Calculated properties

Task: estimate the DFT-r2SCAN result for ScCo2B2 [I4/mmm].
Answer: Bader volume averaged over Sc sites 9.4 Å³, Bader volume averaged over Co sites 10.9 Å³ and Bader volume averaged over B sites 9.6 Å³

Task: estimate the DFT-r2SCAN result for ThMgPd2Ge2 [P-3m1].
Answer: Bader volume averaged over Th sites 23.1 Å³, Bader volume averaged over Mg sites 5.5 Å³, Bader volume averaged over Pd sites 21.9 Å³ and Bader volume averaged over Ge sites 20.5 Å³

Q: What does r2SCAN+rVV10 give for BiMn4Se8 [R-3m]?
A: The Bader volume averaged over Bi sites is 23.8 Å³, the Bader volume averaged over Mn sites is 10.8 Å³ and the Bader volume averaged over Se sites is 30.8 Å³.

Task: estimate the DFT-r2SCAN result for LuCu3Al2 [Cmmm].
Answer: Bader volume averaged over Lu sites 15.1 Å³, Bader volume averaged over Cu sites 17.7 Å³ and Bader volume averaged over Al sites 11.5 Å³

Task: estimate the DFT-r2SCAN result for Mg4Ir7Ge6 [Im-3m].
Answer: Bader volume averaged over Mg sites 5.5 Å³, Bader volume averaged over Ir sites 21.0 Å³ and Bader volume averaged over Ge sites 16.0 Å³

Q: What does DFT-r2SCAN give for Sc2Pd3Ag3 [P6_3/mmc]?
A: The Bader volume averaged over Sc sites is 10.5 Å³, the Bader volume averaged over Pd sites is 19.1 Å³ and the Bader volume averaged over Ag sites is 18.5 Å³.

Q: What does DFT-r2SCAN give for ScNiRhSi3 [I4/mmm]?
A: The Bader volume averaged over Sc sites is 10.9 Å³, the Bader volume averaged over Ni sites is 15.6 Å³, the Bader volume averaged over Rh sites is 18.5 Å³ and the Bader volume averaged over Si sites is 14.7 Å³.

Task: estimate the r2SCAN+U result for K3Ti8O17 [Cm].
Answer: Bader volume averaged over K sites 19.1 Å³, Bader volume averaged over Ti sites 7.2 Å³ and Bader volume averaged over O sites 14.3 Å³

Q: What does r2SCAN+rVV10 give for C7H14BiNO2S2 [P21]?
A: The Bader volume averaged over N sites is 9.2 Å³, the Bader volume averaged over H sites is 6.5 Å³, the Bader volume averaged over Bi sites is 23.2 Å³, the Bader volume averaged over C sites is 8.2 Å³, the Bader volume averaged over O sites is 15.7 Å³ and the Bader volume averaged over S sites is 28.5 Å³.

Task: estimate the r2SCAN+rVV10 result for FrAcMnSe3 [Cmcm].
Answer: Bader volume averaged over Fr sites 44.7 Å³, Bader volume averaged over Mn sites 15.4 Å³, Bader volume averaged over Ac sites 25.7 Å³ and Bader volume averaged over Se sites 41.9 Å³

Q: What does DFT-r2SCAN give for Ce3Ru4Al12 [P6_3/mmc]?
A: The Bader volume averaged over Ce sites is 20.7 Å³, the Bader volume averaged over Ru sites is 33.8 Å³ and the Bader volume averaged over Al sites is 10.6 Å³.

Q: What does DFT-r2SCAN give for Zr9Mo4Pd [P63/mmc]?
A: The Bader volume averaged over Zr sites is 18.9 Å³, the Bader volume averaged over Mo sites is 23.1 Å³ and the Bader volume averaged over Pd sites is 26.8 Å³.

Task: estimate the DFT-r2SCAN result for Rb2OsF6 [P-3m1].
Answer: Bader volume averaged over Rb sites 24.0 Å³, Bader volume averaged over Os sites 11.9 Å³ and Bader volume averaged over F sites 14.5 Å³

Task: estimate the DFT-r2SCAN result for Hf3Cu2Al3 [Cmcm].
Answer: Bader volume averaged over Hf sites 16.3 Å³, Bader volume averaged over Cu sites 22.0 Å³ and Bader volume averaged over Al sites 14.2 Å³

Q: What does DFT-r2SCAN give for Sc6As2Te3S [C2/m]?
A: The Bader volume averaged over Sc sites is 11.8 Å³, the Bader volume averaged over As sites is 30.8 Å³, the Bader volume averaged over Te sites is 36.6 Å³ and the Bader volume averaged over S sites is 26.7 Å³.

Q: What does DFT-r2SCAN give for BaZrZn4 [P6/mmm]?
A: The Bader volume averaged over Ba sites is 30.9 Å³, the Bader volume averaged over Zr sites is 15.9 Å³ and the Bader volume averaged over Zn sites is 21.6 Å³.

Q: What does r2SCAN+U give for TlNpSn2I8 [P2/m]?
A: The Bader volume averaged over Tl sites is 33.1 Å³, the Bader volume averaged over Np sites is 24.0 Å³, the Bader volume averaged over Sn sites is 26.5 Å³ and the Bader volume averaged over I sites is 52.7 Å³.

Q: What does DFT-r2SCAN give for Zn4B6O13 [I-43m]?
A: The Bader volume averaged over Zn sites is 10.6 Å³, the Bader volume averaged over B sites is 1.2 Å³ and the Bader volume averaged over O sites is 12.2 Å³.

Task: estimate the DFT-r2SCAN result for Na2CuSe2 [Cmc2_1].
Answer: Bader volume averaged over Na sites 9.7 Å³, Bader volume averaged over Cu sites 15.1 Å³ and Bader volume averaged over Se sites 38.4 Å³

Task: estimate the DFT-r2SCAN result for MgAu2(SO4)4 [Fdd2].
Answer: Bader volume averaged over Mg sites 4.8 Å³, Bader volume averaged over Au sites 19.1 Å³, Bader volume averaged over S sites 3.6 Å³ and Bader volume averaged over O sites 15.3 Å³

Q: What does DFT-r2SCAN give for TiCoNiRh [Pmmm]?
A: The Bader volume averaged over Ti sites is 8.9 Å³, the Bader volume averaged over Co sites is 12.0 Å³, the Bader volume averaged over Ni sites is 12.5 Å³ and the Bader volume averaged over Rh sites is 16.6 Å³.

Q: What does r2SCAN+rVV10 give for Cs3RbNp2Se6 [C2/m]?
A: The Bader volume averaged over Cs sites is 39.6 Å³, the Bader volume averaged over Rb sites is 27.7 Å³, the Bader volume averaged over Np sites is 21.1 Å³ and the Bader volume averaged over Se sites is 39.1 Å³.

Q: What does r2SCAN+rVV10 give for C2H6CsF2Ga [C2/c]?
A: The Bader volume averaged over Cs sites is 35.7 Å³, the Bader volume averaged over Ga sites is 11.7 Å³, the Bader volume averaged over C sites is 14.1 Å³, the Bader volume averaged over H sites is 7.2 Å³ and the Bader volume averaged over F sites is 16.7 Å³.

Q: What does DFT-r2SCAN give for BaSrHf2O6 [I-42m]?
A: The Bader volume averaged over Ba sites is 21.6 Å³, the Bader volume averaged over Sr sites is 17.0 Å³, the Bader volume averaged over Hf sites is 9.8 Å³ and the Bader volume averaged over O sites is 13.9 Å³.